Simulation summary

ZrVB2 [Amm2] | DFT-r2SCAN | zz component of the Zr electric-field-gradient tensor in its principal axis system: 1.70 ×10²¹ V/m² | (Vxx − Vyy)/Vzz at the Zr site: 0.89 | unsigned quadrupole coupling constant (QCC) of Zr: 7.22 MHz | highest zero-field quadrupole resonance frequency of the Zr nuclei: 1.94 MHz | zz component of the V electric-field-gradient tensor in its principal axis system: -1.00 ×10²¹ V/m² | (Vxx − Vyy)/Vzz at the V site: 0.54
AlIrTi2 [F-43m] | DFT-r2SCAN | theoretical energy gap for the semiconducting spin direction: 0.77 eV
WCoSmNaO6 [P2_1] | r2SCAN+U | average Bader charge of Na: 0.89 e | average Bader charge of Sm: 2.22 e | average Bader charge of Co: 1.45 e | average Bader charge of W: 3.16 e | average Bader charge of O: -1.29 e
TaP4S5Cl5 [P-1] | r2SCAN+rVV10 | incompressibility: 13 GPa
CoMnCr2 [Pmmm] | DFT-r2SCAN | ε′(633 nm): 12 | Im(ε) at 633 nm: 25
AlCrVC [P-6m2] | DFT-r2SCAN | V/N: 11.6 A^3/atom
ThSbTe [P4/nmm] | r2SCAN+rVV10 | average Bader charge of Th: 1.83 e | average Bader charge of Sb: -0.69 e | average Bader charge of Te: -1.14 e
CaSr2Te3 [P-3m1] | r2SCAN+rVV10 | density of states effective mass for electrons: 0.92 m₀ | conduction-band effective DOS at 300 K: 2.2e+19 per cm³ | energy separation between the two lowest conduction bands: 1.37 eV | hole effective mass: 0.64 m₀ | hole density-of-states effective mass: 0.96 m₀ | effective DOS Nv (T = 300 K): 2.3e+19 per cm³